First-principles data

* InP in P4_2/mnm, No. 136: DFT-HSE06 mean electron effective mass 0.09 electron masses [experiment: InP (F-43m): electron mass = 0.08 m_e (300 K)]
* Zn4SSe3 in I-42m: DFT-r2SCAN mean electron effective mass 0.14 electron masses
* AgAl2AuS4 in P3m1, No. 156, superlattice, 3/3 stacking: DFT-PBEsol mean electron effective mass 0.43 electron masses
* ordered NaSrZn0.5Hg0.5Bi in P-4m2, No. 115, superlattice, 3/3 stacking: DFT-PBEsol (remark: doubtful: the gap is so narrow that the bands may be inverted) mean electron effective mass 0.19 electron masses
* wurtzite-derived Mg2N3Sb: DFT-HSE06 mean electron effective mass 0.24 electron masses
* Pt2SnGeO2 in Pc, 1 + 1 superlattice: DFT-r2SCAN mean electron effective mass 0.29 electron masses
* MgPbSeTe in P6_3mc, No. 186: DFT-r2SCAN (remark: doubtful) mean electron effective mass 0.36 electron masses
* As2LaO2YZn2 in P4mm, No. 99, superlattice, 1/1 stacking: TASK mean electron effective mass 0.25 electron masses
* ordered Zn0.5Cd0.5Se0.25Te0.75 in R3m, No. 160, superlattice, 2/2 stacking: DFT-PBEsol mean electron effective mass 0.06 electron masses
* rock-salt OSr in Fm-3m, No. 225: DFT-r2SCAN mean electron effective mass 0.51 electron masses [experiment: electron mass = 0.77 m_e (polaron, Hall mobility)]
* Bi2Cl2O4PbSn in Amm2, No. 38: DFT-PBEsol mean electron effective mass 0.32 electron masses
* AlGaMgSe4 in P222, No. 16, superlattice, 3/3 stacking: TM mean electron effective mass 0.22 electron masses
* ordered Mg0.5Zn0.5CN2 in R-3m, No. 166, superlattice, 1/1 stacking: DFT-HSE06 mean electron effective mass 0.77 electron masses
* MgMnO8W2 in P-1, No. 2, superlattice, 2/2 stacking: HISS (remark: not the ground state) mean electron effective mass 2.07 electron masses
* orthorhombic perovskite NbO3Rb: LMBJ mean electron effective mass 0.81 electron masses
* InCl in Fm-3m: DFT-HSE06 mean electron effective mass 0.32 electron masses
* InKO2 in P6_3/mmc, No. 194: MGGAC mean electron effective mass 0.34 electron masses
* SnPbMg2Se2Te2 in P3m1, 1 + 1 superlattice: DFT-PBEsol mean electron effective mass 0.32 electron masses
* Na2SrCaSb2 in P-4m2, 1 + 1 superlattice: DFT-HSE06 (remark: doubtful) mean electron effective mass 0.56 electron masses
* Ag2BrCsI2 in Cmcm, No. 63: DFT-PBEsol mean electron effective mass 0.29 electron masses
* K2BiSbS2Te2 in P21/m, 2 + 2 superlattice: DFT-PBEsol mean electron effective mass 0.18 electron masses
* Y2C3N6 in C2/m: DFT-r2SCAN mean electron effective mass 0.80 electron masses
* Li2LaBiSe4 in P2/m: DFT-r2SCAN mean electron effective mass 0.37 electron masses
* AlVO4 in Fd-3m: DFT-PBEsol mean electron effective mass 2.76 electron masses